Calculated properties

When the gas-phase reaction Si(OCH3)3(CH2CH2CH3) + HOSiH2OSiH2OH → Si(OCH3)2(CH2CH2CH3)(OSiH2OSiH2OH) + CH3OH (second reactant: a molecular model of a pair of neighbouring silanols; surface modeled: silica) is calculated with transition-state theory with Eckart tunneling on r2SCAN-D4//ωB97X-D3(BJ) (remark: not checked against measurements; a proton relay through the neighboring OH wasn't searched, and can be far lower), the log10 of the high-pressure-limit rate constant (cm³ molecule⁻¹ s⁻¹) at 100 °C is -24.2, the log10 of the high-pressure-limit rate constant (cm³ molecule⁻¹ s⁻¹) at 200 °C is -22.8, the log10 of the high-pressure-limit rate constant (cm³ molecule⁻¹ s⁻¹) at 300 °C is -21.8 and the log10 of the high-pressure-limit rate constant (cm³ molecule⁻¹ s⁻¹) at 400 °C is -21.1.